First-principles data

[DD-PBE0 on HSE06 geometries] InGaZnO4 (space group P2/m), interstitial O, Ga and Zn ordered in rows, charge -1, spin 1/2, about Cs symmetry, nucleus: O with 1 Ga at 1.96 Å and 3 In at 2.12 to 2.34 Å, 4.45 Å from the atom with the most spin (remark: this charge is never the stable one; the state is in doubt): a_iso(¹⁷O) = -26.4 MHz, axial component of the ¹⁷O hyperfine tensor, (A∥ − A_iso)/2 = -10.5 MHz, e²qQ/h for ¹⁷O = 1.48 MHz, Voronoi spin population of the atom = 0.059 electrons
[HSE06] alpha-quartz silicon(IV) oxide (space group P3_221), Va_{O}-Zr_{Si} complex, charge +1, spin 1/2, about C1 symmetry, nucleus: O with 2 Si at 1.60 to 1.61 Å, 3.83 Å from the atom with the most spin (remark: this charge is never the stable one): a_iso(¹⁷O) = -2.96 MHz, axial component of the ¹⁷O hyperfine tensor, (A∥ − A_iso)/2 = -0.69 MHz, e²qQ/h for ¹⁷O = -5.34 MHz, η = 0.18, Voronoi spin population of the atom = 0.004 electrons, site-projected net spin of p character (PAW sphere) = 0.003 electrons
[PBEsol on HSE06 geometries] wurtzite zinc monoxide, N_{O} defect, charge 0, spin 1/2, about Cs symmetry, nucleus: O with 4 Zn at 1.97 to 1.99 Å, 3.21 Å from the atom with the most spin, mean of 4 alike (remark: its structure isn't quite that of the measured centre): a_iso(¹⁷O) = -2.32 MHz, axial component of the ¹⁷O hyperfine tensor, (A∥ − A_iso)/2 = -4.11 MHz, e²qQ/h for ¹⁷O = 0.27 MHz, Voronoi spin population of the atom = 0.023 electrons
[PBEsol on HSE06 geometries] monoclinic hafnium(IV) oxide (space group P2_1/c), Li_{i} defect, charge 0, spin 1/2, about C1 symmetry, nucleus: O with 4 Hf at 2.12 to 2.28 Å, 2.13 Å from the atom with the most spin (remark: this charge is never the stable one): a_iso(¹⁷O) = 0.21 MHz, axial component of the ¹⁷O hyperfine tensor, (A∥ − A_iso)/2 = -6.04 MHz, e²qQ/h for ¹⁷O = -0.51 MHz, Voronoi spin population of the atom = 0.078 electrons
[PBEsol on HSE06 geometries] alpha-Al2O3 (space group R-3c), interstitial Fe, charge +3, spin 1/2, about Ci symmetry, nucleus: O with 4 Al at 1.85 to 1.97 Å, 3.27 Å from the atom with the most spin, mean of 2 alike: a_iso(¹⁷O) = -1.71 MHz, axial component of the ¹⁷O hyperfine tensor, (A∥ − A_iso)/2 = -0.74 MHz, e²qQ/h for ¹⁷O = 2.38 MHz, Voronoi spin population of the atom = 0.003 electrons
[PBEsol on HSE06 geometries] rutile titanium(IV) oxide (space group P4_2/mnm), Va_{O}-Al_{Ti} complex, charge 0, spin 1/2, about C1 symmetry, nucleus: O with 1 Al at 1.76 Å and 2 Ti at 1.84 to 2.01 Å, 2.01 Å from the atom with the most spin: a_iso(¹⁷O) = 2.74 MHz, axial component of the ¹⁷O hyperfine tensor, (A∥ − A_iso)/2 = -0.88 MHz, e²qQ/h for ¹⁷O = 1.15 MHz, Voronoi spin population of the atom = 0.007 electrons
[PBEsol on HSE06 geometries] Si2N2O (space group Cmc21), B on Si's site next to interstitial H, charge +1, spin 1/2, about C1 symmetry, nucleus: O with 1 B at 1.43 Å and 1 Si at 1.64 Å, 2.45 Å from the atom with the most spin: a_iso(¹⁷O) = -11.9 MHz, axial component of the ¹⁷O hyperfine tensor, (A∥ − A_iso)/2 = -8.50 MHz, e²qQ/h for ¹⁷O = -5.94 MHz, Voronoi spin population of the atom = 0.051 electrons
[HSE06] beta-gallium sesquioxide, H_{i}-Mg_{Ga} complex, charge +1, spin 1/2, on the Ga site with 6 O at a mean 2.00 Å, about C1 symmetry, nucleus: O with 2 Ga at 1.92 to 2.11 Å and 1 Mg at 2.13 Å, with the most spin: a_iso(¹⁷O) = -52.8 MHz, axial component of the ¹⁷O hyperfine tensor, (A∥ − A_iso)/2 = -129 MHz, e²qQ/h for ¹⁷O = -14.0 MHz, η = 0.40, Voronoi spin population of the atom = 0.877 electrons, s-orbital spin population in the atom's PAW sphere = 0.013 electrons
[PBEsol on HSE06 geometries] monoclinic HfZrO4 (hafnium zirconate) (space group Pc), Ti_{Hf} defect, polar orthorhombic phase, Hf and Zr in alternate (001) planes, charge -2, spin 1, about C1 symmetry, nucleus: O with 2 Zr at 2.09 to 2.21 Å, 1 Hf at 2.13 Å and 1 Ti at 2.26 Å, 2.26 Å from the atom with the most spin: a_iso(¹⁷O) = 1.03 MHz, axial component of the ¹⁷O hyperfine tensor, (A∥ − A_iso)/2 = -1.20 MHz, e²qQ/h for ¹⁷O = -1.29 MHz, Voronoi spin population of the atom = 0.038 electrons
[PBEsol on HSE06 geometries] tetragonal HfSiO4 (hafnium(IV) silicate) (space group I4_1/amd), N_{O} defect, charge +3, spin 1, about C1 symmetry, nucleus: O with 1 Si at 1.63 Å and 2 Hf at 2.10 to 2.34 Å, 2.69 Å from the atom with the most spin (remark: this charge is never the stable one; a lower, rearranged state exists): a_iso(¹⁷O) = -4.41 MHz, axial component of the ¹⁷O hyperfine tensor, (A∥ − A_iso)/2 = -2.72 MHz, e²qQ/h for ¹⁷O = -2.69 MHz, Voronoi spin population of the atom = 0.032 electrons
[DD-PBE0 on HSE06 geometries] β-Si3N4 (space group P63/m), C on Si's site next to O on N's site, charge -2, spin 1/2, on the N site with 3 Si at a mean 1.74 Å, about C1 symmetry, nucleus: O with 2 Si at 1.59 to 1.64 Å, part of the defect, 2.4 Å from the atom with the most spin: a_iso(¹⁷O) = -27.0 MHz, axial component of the ¹⁷O hyperfine tensor, (A∥ − A_iso)/2 = -4.32 MHz, e²qQ/h for ¹⁷O = -5.07 MHz, Voronoi spin population of the atom = 0.029 electrons
[PBEsol on HSE06 geometries] hexagonal La2O3 (space group P-3m1), vacancy of O, charge +1, spin 1/2, on the O site with 6 La at a mean 2.73 Å, about D3d symmetry, nucleus: O with 4 La at 2.36 to 2.48 Å, 2.36 Å from the atom with the most spin, mean of 6 alike: a_iso(¹⁷O) = -2.04 MHz, axial component of the ¹⁷O hyperfine tensor, (A∥ − A_iso)/2 = -0.55 MHz, e²qQ/h for ¹⁷O = -0.81 MHz, Voronoi spin population of the atom = 0.033 electrons
[DD-PBE0 on HSE06 geometries] cubic Y2O3 (space group Ia-3), interstitial O, charge +1, spin 1/2, about C1 symmetry, nucleus: O with 1 O at 1.32 Å and 3 Y at 2.31 to 2.60 Å, 1.32 Å from the atom with the most spin: a_iso(¹⁷O) = -33.1 MHz, axial component of the ¹⁷O hyperfine tensor, (A∥ − A_iso)/2 = -70.0 MHz, Voronoi spin population of the atom = 0.389 electrons
[r2SCAN on HSE06 geometries] c-diindium trioxide, Va_{In} defect, charge -2, spin 1/2, on the In site with 6 O at a mean 2.19 Å, about C1 symmetry, nucleus: O with 4 In at 2.17 to 2.26 Å, 2.73 Å from the atom with the most spin (remark: this charge is never the stable one; in a test radical the isotropic part was over 25% off the all-electron value): a_iso(¹⁷O) = -5.10 MHz, axial component of the ¹⁷O hyperfine tensor, (A∥ − A_iso)/2 = -9.77 MHz
[HSE06] monoclinic zirconium(IV) oxide (space group P2_1/c), O_{i} defect, charge -1, spin 1/2, about C1 symmetry, nucleus: O with 3 Zr at 2.06 to 2.12 Å, 4.46 Å from the atom with the most spin (remark: this charge is never the stable one): a_iso(¹⁷O) = -5.07 MHz, axial component of the ¹⁷O hyperfine tensor, (A∥ − A_iso)/2 = -2.98 MHz, e²qQ/h for ¹⁷O = -0.80 MHz, η = 0.63, Voronoi spin population of the atom = 0.017 electrons, s-orbital spin population in the atom's PAW sphere = 0.001 electrons
[r2SCAN on HSE06 geometries] alpha-quartz GeO2 (space group P3121), vacancy of O next to interstitial H, charge 0, spin 1/2, about C1 symmetry, nucleus: O with 1 H at 0.98 Å and 2 Ge at 1.80 to 2.17 Å, 3.75 Å from the atom with the most spin (remark: this charge is never the stable one; in a test radical the isotropic part was over 25% off the all-electron value): a_iso(¹⁷O) = -39.2 MHz, axial component of the ¹⁷O hyperfine tensor, (A∥ − A_iso)/2 = -2.46 MHz